First-principles data

Formula	Space group	System	Method	γ$_{surf}$ [J/m^2]
(010) In$_{2}$Sc$_{5}$O$_{2}$ surface	Imma	-	r2SCAN	1.02
(100) HfBa$_{2}$S$_{4}$ surface	I4/mmm	-	r2SCAN	0.55
(110) ordered HgSe$_{0.25}$S$_{0.75}$ surface	Pmn2$_{1}$	-	r2SCAN+rVV10	0.27
(20-1) InSc$_{6}$S$_{3}$ surface	P2$_{1}$/m	-	r2SCAN	1.05
(001) MgBi$_{4}$S$_{7}$ surface	Cm	-	r2SCAN+rVV10	0.28
(10-2) UBa$_{2}$O$_{5}$ surface	C2/c	-	r2SCAN	0.75
(01-12) RuBa$_{4}$O$_{6}$ surface	R-3c	-	r2SCAN	0.85
Ge2Te3	P-31m	(10-13) surface	r2SCAN+rVV10	0.26
double perovskite Cs2AgAsCl6	Fm-3m	(100) surface	r2SCAN+rVV10	0.31
NbS3-HP	P21/m	(20-1) surface	r2SCAN+rVV10	0.32
(100) GaMg$_{2}$AgS$_{4}$ surface	Pmn2$_{1}$	-	r2SCAN+rVV10	0.67
(112) ordered TaGa$_{1.5}$Al$_{1.5}$ surface	P-4m2	-	r2SCAN	1.61
(11-1) ordered Ga$_{0.25}$Al$_{0.75}$N surface	Cm	-	r2SCAN	2.28
Sc2ZrN3	Immm	(105) surface	PBEsol	1.83
HfTaRe	Imma	(031) surface	r2SCAN	3.16
BaMgScF₇ (10-2)	P2₁/c	-	r2SCAN+U	0.46